{"formula": "CaZn2NSb", "sg": "Pmmm", "case": "at 3 GPa", "xc": "PBEsol", "volume [Å³ per atom]": 16.8}
{"formula": "BiTeF", "sg": "P63mc", "xc": "PBE+D3(BJ)", "volume [Å³ per atom]": 26.7}